Within PBEsol, a S dopant on a F site (site 2 of 3) in orthorhombic CrK2OF5 (space group Cmcm, #63) (10% S substitution) is found to have a total spin magnetic moment of the cell of 3 μB and a highest spin moment of any atom of 0.919 μB.